We ran PBEsol on In4Al3As2P5 (R3m) and found that its energy of formation is -0.31 eV/atom. We ran LDA on Al2S2Se (Imm2, #44) and found that its energy of formation is -1.04 eV/atom. We ran HSE06 on ZnRhTi (C2/c, #15) and found that its energy of formation is -0.67 eV/atom. We ran HSE06 on InCuHf2 (P4/mmm, #123) and found that its energy of formation is -0.12 eV/atom. We ran SevenNet-0 (machine-learned potential) on ZrLiAsO5 (C2/c, #15) and found that its energy of formation is -2.26 eV/atom. When ordered In0.5Ga0.5As0.25Sb0.25P0.5 (Pm, #6) is calculated with PBEsol, the energy of formation is -0.20 eV/atom. We ran WC on InAgAuPt (P42/mmc, #131) and found that its energy of formation is -0.21 eV/atom. When ordered SrSe0.2S0.6Te0.2 (Cm, #8) is calculated with PBEsol, the energy of formation is -2.05 eV/atom. When NiAs-type SnCu (P63/mmc) is calculated with SCAN, the energy of formation is -0.02 eV/atom. We ran LDA on YTeBr (Pmmn, #59) and found that its energy of formation is -1.77 eV/atom. When BaPt2Zn2 (I4/mmm) is calculated with r2SCAN, the energy of formation is -0.70 eV/atom. When iridium monoboride (P63/mmc, #194) is calculated with PBEsol, the energy of formation is -0.22 eV/atom.